Calculated properties

## amorphous InGaZnO4, Ga atom (bonded to 4 O at 1.79 to 1.90 Å), defect-free, quenched sample 4
LAK on r2SCAN geometries results
remark: such values missed their lab check; a learned potential made the glass
nuclear quadrupole coupling constant C_Q of ⁷¹Ga: -24.3 MHz